GaAl6P7 in R3m / PBEsol (remark: without LO-TO splitting) / highest zone-center phonon: 479 cm-1
PdAuAg6 in P4/mmm / r2SCAN / volume: 17.0 Å³/atom
TaNbV2O10 in Pm, +2.4% biaxial strain in the (100) plane, other dimensions held / PBEsol (remark: without LO-TO splitting) / highest zone-center phonon: 925 cm-1
SnIrGd in Pnma / PBE+U / formation energy: -0.78 eV/atom
AgAuNi<sub>2</sub> in Pmm2 / EAM (force field) / bulk modulus: 138 GPa
ordered ZrSe<sub>1.5</sub>S<sub>0.5</sub> in Cm, +1% isotropic strain within the (100) plane / PBE+D3(BJ) / lattice constant a: 13.53 Å / lattice constant b: 3.746 Å / lattice constant c: 6.476 Å / density: 5.204 g/cm³ / mean distance to the nearest neighbour: 2.621 Å / shortest distance from Zr to its first shell of neighbours: 2.557 Å
Al<sub>2</sub>ScN<sub>3</sub> in Cm, +1.2% axial strain in the [100] direction / PBE / theoretical smallest direct gap: 3.544 eV
Cs<sub>2</sub>Te<sub>3</sub> in Cmc2<sub>1</sub> / PBEsol / electron effective mass: 0.56 m_e
IrRhAl2 in P4/mmm / PBE / volume: 13.6 Å³/atom
MgCdSSe in Pmm2 / PBE0@PBE / theoretical band gap: 3.14 eV
Al<sub>3</sub>B<sub>5</sub>As<sub>8</sub> in Pm / LDA / density of states within about 0.4 eV of the Fermi level: 0.235 states/eV per atom
BaMg2Bi2 in P-3m1, +2.4% uniaxial strain along [0001] / LDA (remark: without LO-TO splitting) / highest zone-center phonon: 223 cm-1
ordered Hf<sub>0.25</sub>Ti<sub>0.75</sub>O<sub>2</sub> in Cm, -3.6% isotropic strain within the (001) plane / GFN1-xTB (tight binding) / volume: 10.7 Å³/atom
NbZrHfN<sub>3</sub> in P3m1, +1.5% axial strain in the [0001] direction / PET-OMAD-S (machine-learned potential) / volume: 11.3 Å³/atom
MnNBr in P-6m2 / PBE (remark: not the ground state) / magnetic moment: 1.33 μB/atom
TiSiO<sub>4</sub> in Cmmm, using the HfSiO<sub>4</sub> cell parameters / PBE / mean distance to the nearest neighbour: 1.899 Å / mean distance from the Ti site to its 6 nearest neighbours: 2.022 Å
AlInO<sub>3</sub> in P6<sub>3</sub>/mmc / HSE06 / theoretical smallest direct gap: 4.339 eV
ordered Sn<sub>0.25</sub>Ge<sub>0.125</sub>Si<sub>0.625</sub> in Cm, +1.6% axial strain in the [001] direction / PBE / volume: 24.6 Å³/atom
InS, free-standing 2D crystal, biaxially strained in plane by +0.5% / LDA / electron effective mass: 0.37 m_e
hexagonal GeSb<sub>2</sub>Te<sub>4</sub> in R-3m / LDA / elastic constant C33: 52.11 GPa / elastic constant C44: 35.39 GPa
3C-Ag / PW91 (remark: doubtful) / density of states within about 0.2 eV of the Fermi level: 0.269 states/eV per atom
Al2NAs in P3m1 / PET-OMAD-S (machine-learned potential) / bulk modulus: 99 GPa
spherocobaltite (CoCO<sub>3</sub>), +1.5% axial strain in the [0001] direction / HSE06 / theoretical smallest direct gap: 4.839 eV / largest spin moment on one atom: 2.750 μB
hcp Ru in P63/mmc, +0.5% biaxial strain in the (0001) plane / EAM (force field) (remark: without LO-TO splitting) / highest zone-center phonon: 322 cm-1
CuAl4 in C2/m, at 10 GPa / LDA / lattice constant a: 8.885 Å / lattice constant b: 2.687 Å / lattice constant c: 6.609 Å / density: 4.219 g/cm³ / mean distance to the nearest neighbour: 2.570 Å / mean distance from the Cu site to its 12 nearest neighbours: 2.632 Å
Fe<sub>2</sub>LaBaO<sub>6</sub> in Fm-3m, -2% axial strain in the [111] direction / SevenNet-l3i5 (machine-learned potential) / volume: 12.4 Å³/atom
MoTiN<sub>2</sub> in P6<sub>3</sub>/mmc / r2SCAN / density of states within about 0.4 eV of the Fermi level: 0.531 states/eV per atom
Zn2HfSnO6 in R3, -1.6% biaxial strain in the (10-10) plane / PBE / lattice constant c: 14.18 Å / density: 7.482 g/cm³ / mean distance to the nearest neighbour: 2.003 Å / shortest distance from Hf to its first shell of neighbours: 2.045 Å / longest distance from Hf to its first shell of neighbours: 2.154 Å / strain normal to the (10-10) plane: 1.242 %
YPb2TaO6 in P4/mmm, at 4 GPa / PBE / lattice constant a: 4.182 Å / lattice constant c: 8.357 Å / density: 8.863 g/cm³ / mean distance to the nearest neighbour: 2.189 Å / shortest distance from Ta to its first shell of neighbours: 1.935 Å / longest distance from Ta to its first shell of neighbours: 2.091 Å
PdPtSi in F-43m, +1.5% isotropic strain within the (001) plane / BLYP / density of states within about 0.2 eV of the Fermi level: 0.434 states/eV per atom / mean Fermi velocity: 7.244 10⁵ m/s / mean in-plane stress, positive in tension: 1.666 GPa
WTaSSe<sub>3</sub> in P3m1, -3% axial strain in the [11-20] direction / LDA / density of states within about 0.2 eV of the Fermi level: 0.455 states/eV per atom
LiAsF6 in R-3, +3% biaxial strain in the (10-10) plane / HSE06@PBE / theoretical band gap: 7.33 eV